Simulation summary

According to MACE-MPA-0 (machine-learned potential), NbW(010) (space group Cmme, orthorhombic) (9.2 Å film) has a surface formation energy of 2.67 J/m². At the LAK level, CeB2C2 (space group P4/mbm) (remark: doubtful: it includes the strain energy of another functional's geometry) shows a formation energy of -0.57 eV per atom. At the vdW-DF-cx level, a free-standing 2D crystal of ordered HfS1.25Se0.75 (space group Cm, monoclinic) (2 layers) (remark: doubtful) shows a conduction band minimum below the vacuum level of 5.24 eV. At the DFT (PBEsol) level, a substitutional Cr impurity at the Ti site in TiIrO4 (space group P-42_1m, tetragonal) (1 in 4) shows an a-axis lattice constant of 4.568 Å, a lattice parameter c of 5.984 Å, an average distance from the dopant site to its 6 nearest neighbors of 1.903 Å and a ΔV_atom/V_atom of -1.309 %. At the MACE-MPA-0 (machine-learned potential) level, PdNiGeSi(100) (space group Pmn2_1, orthorhombic) (5.0 Å film) shows a surface formation energy of 1.30 J/m². According to DFT-LDA, a free-standing 2D crystal of Bi3SbTe4Se2 has a mixing energy relative to isostructural Bi3SbTe6 and Bi3SbSe6 sheets of 18.55 meV per atom. At the DFT-LDA level, the (0001) surface of InCu3O2 (space group R-3m) (6.5 Å film) shows an ionization potential of 5.15 eV. At the DFT (PBEsol) level, ScCu3In2O6(010) (space group C2/m, monoclinic) (14.8 Å film) shows a conduction band minimum below the vacuum level of 3.70 eV. According to DFT (PBEsol), a free-standing 2D crystal of W2MoTe2SSe3 has a computed bandgap of 1.48 eV. At the PET-MAD-S 1.6 (machine-learned potential) level, ordered In0.25Al1.75NP (space group Cm, monoclinic) shows a formation energy of -0.81 eV per atom. At the DFT (PBEsol) level, ordered Hf0.5Ti0.5O2 (space group P2_1/m, monoclinic) shows a shortest interatomic distance of 1.788 Å. At the DFT (PBEsol) level, a substitutional Fe impurity at the Ga site (site 1 of 2) in Ga2AlP3 (space group P3m1, trigonal) (1 in 8) shows an a-axis lattice constant of 3.832 Å, a lattice parameter c of 9.412 Å, an average distance from the dopant site to its 4 nearest neighbors of 2.243 Å and a ΔV_atom/V_atom of -1.330 %. According to DFT (PBEsol), Ge2Si5C5 (space group Cm) has a DOS within ~0.4 eV of E_F of 0.134 states/eV per atom. According to BLYP, α-zirconium monosilicide(001) (space group Pnma, orthorhombic) (7.9 Å film) (remark: doubtful: it includes the strain energy of another functional's geometry) has a surface formation energy of 1.81 J/m². At the HSE06@PBE level, ZrGeTe4(110) (space group Cmc2_1, orthorhombic) (11.5 Å film) shows a computed smallest valence-to-conduction band gap at the same k-point of 1.016 eV. At the DFT (PBE) level, La2NiSnO6(010) (space group P2_1/c, monoclinic) (11.6 Å film) shows an average nearest-neighbour interatomic distance of 2.118 Å, a height difference between the highest and lowest nuclei in the film of 10.70 Å and a shortest interatomic distance of 1.980 Å. According to PW91, InAl2N3(110) (space group Cmc2_1, orthorhombic) (4.9 Å film) has a conduction band minimum below the vacuum level of 3.86 eV. At the SevenNet-l3i5 (machine-learned potential) level, the (11-20) surface of GeSiCSn (space group P3m1) (7.4 Å film) shows a surface formation energy of 0.83 J/m². According to DFT (PBEsol), GeSiN2O (space group Cc) has an a-axis lattice constant of 9.148 Å, a lattice parameter b of 5.646 Å, a lattice parameter c of 4.991 Å, a volumetric mass density of 3.729 g/cm³, an average nearest-neighbour interatomic distance of 1.699 Å and a β angle of the conventional unit cell of 90.69 °. At the DFT (PBEsol) level, Fe substituting for Ni in ilmenite NiTiO3 (space group R-3) (25% Fe) (remark: not the ground state; doubtful) shows a total spin moment m_s of the cell of 6 μB and a largest local magnetic moment (spin contribution) of 3.447 μB. At the DFT (PBE) level, a (111) slab of cobalt disilicide (about 12 Å thick, with Ti for the outermost Si) shows an average nearest-neighbour interatomic distance of 2.314 Å, a z_max − z_min of the atomic positions of 11.09 Å and a separation between a replacement atom and the closest atom in the rest of the thin film of 2.387 Å. Experiment gives CdO (Fm-3m) a mean surface energy of 0.5 J/m² (rough surface enthalpy from heat of dissolution of powder, heat of solution calorimetry). According to optB86b-vdW, B1 cadmium oxide(001) (7.2 Å film) (remark: doubtful: it includes the strain energy of another functional's geometry) has a surface formation energy of 0.88 J/m². At the DFT-LDA level, Cu2GaBSe4 (space group I-4, tetragonal) shows a conduction-band effective mass of 0.10 m_e. At the revPBE level, a substitutional Se impurity at the Br site in a sheet of ordered HfNI0.5Br0.5 (1 in 4) (remark: doubtful: it includes the strain energy of another functional's geometry) shows an energy of substitution of 1.82 eV.